r2SCAN gives orthorhombic CaPtO3 (Cmcm, orthorhombic) (at 600 K) a lattice thermal conductivity along the a axis within a single 100 nm grain of 17 W m-1 K-1, a b-axis lattice thermal conductivity of a single 100 nm grain of 3.4 W m-1 K-1 and an intragranular κ_lat along the c axis (grain size 100 nm) of 7.4 W m-1 K-1.